HSE06 run on interstitial O in a stack of monoclinic HfO2(010) between Mo(110) electrodes with 5.6 more O per nm², at a distance of 6.4 Å from the surface atomic plane of the electrode at interface 1, within monoclinic HfO2, areal concentration 9.4×10¹³ cm⁻² (remark: one site in one model; the defect moves or rebonds away from this site; includes a wider rearrangement of the stack; a lone defect's would differ; only one void was searched; not checked against measurements) finished: E^f at EF of the metal electrode, vs. O2 molecules = -1.78 eV
LAK run on V_O in TiN(001)/m-HfO2(010)/TiN(001) with 7.5 additional O/nm², 7.0 angstrom from the electrode's outer atomic plane at interface no. 2, inside monoclinic HfO2, bonding partners 4 Hf, 9.4×10¹³ per square centimetre (remark: one site in one model; only metastable here; not checked against measurements) finished: E^f at EF of the metal electrode, vs. O2 molecules = 6.66 eV, scavenging energy to move this site's O into the electrode (negative if favourable), on an inner site of the electrode's N, which is pushed towards the interface or into it = 6.08 eV, energy change on transferring O from this site to a pre-existing N vacancy in the gate metal (negative if favorable) = 1.47 eV, ΔE(O: this site → nearer interface), negative if favorable = 4.40 eV